DFT results

Compound	Space group	Method	Result
rhombohedral Y₂MgCoO₆	R-3	HSE	calculated band gap Eg 2.70 eV
orthorhombic Sc₅GeBi₂	Pnma	r²SCAN	net magnetization 0.21 μB per atom
orthorhombic Y₃FeC₄	Immm	r²SCAN	mean atomic volume 13.8 Å³/atom
monoclinic C₄₀H₃₂N₂O₂	C2	r2SCAN+rVV10	electron density-of-states effective mass 5.7 m0; conduction band effective density of states Nc at 300 K 3.4e+20 cm⁻³; energy distance from the lowest conduction band to the next 0.37 eV; hole DOS effective mass 17 m0; NV (300 K) 1.7e+21 cm⁻³; energy offset between the first and second valence bands 0.06 eV